Computed values

O1 Se3 Te1 in No. 1, at 1 GPa | GGA-PBEsol | lattice constant a: 4.020 Å | lattice constant b: 6.152 Å | lattice constant c: 9.551 Å | density: 5.540 g/cm³ | mean distance to the nearest neighbour: 2.255 Å | shortest distance from O to its first shell of neighbours: 1.999 Å
Li2Mn2SnO6 in Cmce | PBE+U | lattice constant a: 8.971 Å | lattice constant b: 5.573 Å | lattice constant c: 10.29 Å
Ni6 Sn1 Sr2 in No. 12, -0.5% uniaxial strain along [100] | r²SCAN | lattice constant a: 9.500 Å | lattice constant b: 5.550 Å | lattice constant c: 5.899 Å | density: 7.125 g/cm³ | mean distance to the nearest neighbour: 2.521 Å | shortest distance from Ni to its first shell of neighbours: 2.353 Å
Bi2 Te3 in No. 166, at 2 GPa | r²SCAN | lattice constant a: 4.383 Å | lattice constant c: 29.13 Å | density: 8.232 g/cm³ | mean distance to the nearest neighbour: 3.123 Å | shortest distance from Bi to its first shell of neighbours: 3.099 Å | longest distance from Bi to its first shell of neighbours: 3.324 Å [experiment: Bi2 Te3 (tetradymite, R-3m) at ambient pressure: density 7.73 g/cm³; Bi2 Te3 (trigonal, layered, R-3m) at ambient pressure: a = 4.38, c = 30.36 Å]